First-principles data

tetragonal FeLi2Te2 (#115) was studied in rSCAN (remark: not the ground state; doubtful: it includes the strain energy of another functional's geometry), where its enthalpy of formation equals -0.64 eV atom⁻¹. CdGa2Pb2 (Cmmm) was studied in PBE (remark: doubtful: it includes the strain energy of another functional's geometry), where its enthalpy of formation equals 0.18 eV atom⁻¹. Within PBEsol, CSi3 (Pm) is found to have an enthalpy of formation of 0.27 eV atom⁻¹. trigonal ordered AlAs0.5Sb0.5 (#156) was studied in PBE, where its enthalpy of formation equals -0.28 eV atom⁻¹. hexagonal FeBC (#186) was studied in PBEsol (remark: doubtful: it includes the strain energy of another functional's geometry), where its enthalpy of formation equals 0.05 eV atom⁻¹. orthorhombic bismuth orthotantalate (BiTaO4) (#65) was studied in PBE, where its enthalpy of formation equals -2.10 eV atom⁻¹. Within PBEsol, a two-dimensional structure of As6SSe4Te4 is found to have an enthalpy of formation of -0.07 eV atom⁻¹. Within LAK, tetragonal Be4HgTe5 (#82) (remark: doubtful: it includes the strain energy of another functional's geometry) is found to have an enthalpy of formation of -0.27 eV atom⁻¹. CaIrO3-type gallia (#63) was studied in RPBE (remark: doubtful: it includes the strain energy of another functional's geometry), where its enthalpy of formation equals -1.35 eV atom⁻¹. When Ga2O3 (C2/m) is measured, the formation enthalpy is -1080 kJ/mol (298 K). Ga2Al2PAs3 (R3m) was studied in PBE+D3(BJ) (remark: doubtful: it includes the strain energy of another functional's geometry), where its enthalpy of formation equals -0.37 eV atom⁻¹. Within r²SCAN, trigonal Pb6C5Ge (#156) (remark: doubtful: it includes the strain energy of another functional's geometry) is found to have an enthalpy of formation of 1.30 eV atom⁻¹. Within SevenNet-0+D3(BJ) (machine-learned potential), orthorhombic barium dioxide (BaO2) (#62) is found to have an enthalpy of formation of -1.97 eV atom⁻¹. In the lab, BaO2 (tetragonal, I4/mmm) shows a formation enthalpy of -630 kJ/mol (298 K). tetragonal AlScYN3 (#107) was studied in PBE, where its enthalpy of formation equals -1.39 eV atom⁻¹. Within r²SCAN, tetragonal AlPbAsSe (#123) is found to have an enthalpy of formation of -0.24 eV atom⁻¹. tetragonal PbSnBa2O6 (#123) was studied in r²SCAN, where its enthalpy of formation equals -2.17 eV atom⁻¹. Within r²SCAN, monoclinic Sn3CuAu2 (#12) is found to have an enthalpy of formation of -0.10 eV atom⁻¹. Within SevenNet-l3i5+D3(BJ) (machine-learned potential), monoclinic TaLaMg2O6 (#12) is found to have an enthalpy of formation of -2.89 eV atom⁻¹. tetragonal TaBe12 (#139) was studied in PET-OMat-S (machine-learned potential), where its enthalpy of formation equals -0.17 eV atom⁻¹. hexagonal AlCu2Ag (#187) was studied in PBEsol, where its enthalpy of formation equals -0.03 eV atom⁻¹. Within LDA, trigonal NbSi3C2Ge2 (#156) is found to have an enthalpy of formation of 0.13 eV atom⁻¹. Zn3Pt3Si2 (Pmmm) was studied in PBEsol, where its enthalpy of formation equals -0.32 eV atom⁻¹. Within SevenNet-l3i5 (machine-learned potential), monoclinic YScN2 (#12) is found to have an enthalpy of formation of -1.79 eV atom⁻¹. Within r2SCAN+D3(BJ), SiGeN2F2 (Cmmm) (remark: doubtful: it includes the strain energy of another functional's geometry) is found to have an enthalpy of formation of -1.23 eV atom⁻¹. Within SevenNet-l3i5 (machine-learned potential), NaBiO2 (P63/mmc) is found to have an enthalpy of formation of -1.15 eV atom⁻¹.